[DFT-PBEsol] Na3 P1 S4 (No. 217): lattice constant a = 6.918 Å, density = 2.289 g/cm³, mean distance to the nearest neighbour = 2.349 Å, shortest distance from S to its first shell of neighbours = 2.063 Å, longest distance from S to its first shell of neighbours = 2.063 Å; vs experiment: a = 6.997 Å (cubic), density = 2.2 g/cm³ (cubic, approximate value)
[DFT-PBEsol] Bi1 In1 Se3, isolated sheet, biaxially strained in plane by +1.5% (remark: without LO-TO splitting): highest zone-center phonon frequency = 190 cm-1